formula; symmetry; case; functional; CBM effective mass [m_0]
LaLuSc2O6; #164; biaxial ε∥ = +0.5%, (0001) plane; GGA-PBE; 0.98
Zr3Si3N8; #146; -; revPBE; 1.08